Within PBEsol, a (110) slab of InTiF4 in P-43m (7.3 Å thick film) (remark: doubtful: the cells may differ in a second way, such as a distortion that only some of them made, so their differences needn't come from the stated change) is found to have an electron affinity of 2.94 eV.
A 2D sheet of BiSbTe3 in P2/m (thickness of 2 layers) was studied in r²SCAN+D4, where its electron affinity equals 4.32 eV.
Within PBEsol, a (100) slab of MgZn2SeTe2 in Imm2 (6.4 Å thick film) is found to have an electron affinity of 3.65 eV.
Within HSE06@PBE, a (010) slab of Mg3Se2S in Cmc2_1 (7.2 Å thick film) is found to have an electron affinity of 3.14 eV.
Within r2SCAN, a (11-20) slab of GaAlSb2 in R3m (8.8 Å thick film) is found to have an electron affinity of 4.00 eV.
A (001) slab of ScInN2 in I4_1/amd (6.8 Å thick film) was studied in optB86b-vdW, where its electron affinity equals 3.90 eV.
A (11-20) slab of CdZnS2 in R3m (4.0 Å thick film) was studied in PBEsol, where its electron affinity equals 3.75 eV.
A (010) slab of Cd3Zn2Se4Te in Cm (6.5 Å thick film) was studied in SCAN, where its electron affinity equals 3.97 eV.
Within PBE, a (11-20) slab of BiSb (bismuth antimonide) in R3m (8.9 Å thick film) is found to have an electron affinity of 4.17 eV.
Within RPBE, a 2D sheet of BiTeI (bismuth telluride iodide) (+0.75% in-plane biaxial strain) (remark: doubtful) is found to have an electron affinity of 4.03 eV.
Within HSE06, the (001) surface of CuTaS3 in Pnma (5.8 Å film) is found to have an electron affinity of 4.80 eV.
Within PBEsol, a (11-20) slab of Ga2NP in R3m (5.3 Å thick film) is found to have an electron affinity of 4.60 eV.
Within PBE+D3, a (010) slab of Hg3O2Cl2 in P2_1/c (10.6 Å thick film) (remark: doubtful: the cells may differ in a second way, such as a distortion that only some of them made, so their differences needn't come from the stated change) is found to have an electron affinity of 5.20 eV.
Within LDA, a 2D sheet of CdCl2-type nickel diiodide (1 monolayer) (remark: not the ground state) is found to have an electron affinity of 5.11 eV.
A (11-20) slab of HfSiC2 in R3m (6.6 Å thick film) was studied in HSE06@PBE, where its electron affinity equals 2.59 eV.
Within PBE, the (110) surface of LiMgAs in F-43m (6.6 Å film) is found to have an electron affinity of 3.34 eV.